DFT results

## IGZO (InGaZnO$_4$) [R3m, No. 160]
LDA results
calculated maximum bandgap in the neighbourhood of the Fermi energy: 0.947 eV
calculated gap between the highest occupied and lowest unoccupied levels: 0.947 eV
experiment: InGaZnO4 (R-3m): band gap 3.5 eV (single crystal)